Simulation summary

| Crystal | Method | log₁₀ of the valence-band hole concentration in cm⁻³ | Supersaturation expressed as a chemical potential difference [eV] |
|---|---|---|---|
| SiC (polytype 4H, dopant Al, dopant concentration 10^18.3/cm³, growth temp. 1350 °C, anion share 1) | r²SCAN | 17.67 | -0.840 |